Computed values

We ran DFT (r2SCAN) on a Zn3CuIrLi(11-20) slab (#156) and found that its work function is 4.23 eV.
When a ZnNiAs(111) slab (#129) (nonmagnetic calculation) is calculated with DFT (r2SCAN), the work function is 4.69 eV.
We ran DFT (r2SCAN) on a ZnPt2(100) slab (#10) and found that its work function is 5.14 eV.
When a LiNa14(123) slab (#87) is calculated with DFT (r2SCAN), the work function is 2.90 eV.
When a Zn4Cu2LaCa3Sr2Si6(101) slab (#12) is calculated with DFT (r2SCAN), the work function is 3.55 eV.
We ran DFT (r2SCAN) on a Ti2CaO4(130) slab (#63) and found that its work function is 1.61 eV.
When a Co3MgB2(11-21) slab (#191) (nonmagnetic calculation) is calculated with DFT (r2SCAN), the work function is 4.41 eV.
We ran DFT (r2SCAN) on the (0001) surface of AcGe3 (P63/mmc) and found that its work function is 3.45 eV.
We ran DFT-PBEsol on the (101) surface of ZrSb2 (zirconium diantimonide) (#140) and found that its work function is 4.60 eV.
When the (11-3) surface of LuTi8O6 (P2/m) is calculated with DFT (r2SCAN), the work function is 3.23 eV.
When an ordered NiGa0.5Al0.5(211) slab (#225) (nonmagnetic calculation) is calculated with DFT (r2SCAN), the work function is 4.61 eV.
When the (10-10) surface of Mg2Cu3Ge (P63/mmc) is calculated with DFT (r2SCAN), the work function is 4.68 eV.
When the (110) surface of Mg2NiRhAs2 (P-4m2) (no spin) is calculated with DFT (r2SCAN), the work function is 3.50 eV.
We ran DFT (r2SCAN) on an OsRuTi2(210) slab (#225) and found that its work function is 3.99 eV.
We ran DFT (r2SCAN) on a Zr2SrN3(10-10) slab (#194) and found that its work function is 2.14 eV.
When an AlPtSm(100) slab (#62) is calculated with DFT (r2SCAN), the work function is 2.68 eV.